rev-vdW-DF2 predicts that the Al-terminated RuAl(100) slab with Cl substituted at one Al site 2.8 Å below the surface has a Cl height above the topmost atoms of the clean surface of -3.20 Å, an off-center displacement of Cl of 0.38 Å, a Cl–Ru NN distance of 2.33 Å, a Cl–Al NN distance of 2.71 Å, a Bader charge of the chlorine atom of -0.47 e and a maximum host-atom displacement of 0.12 Å.